Computed values

* Cr4AuGaC2 (P-6m2), (11-20) surface, 4.3 Å film: GGA-PBEsol workfunction 4.4 eV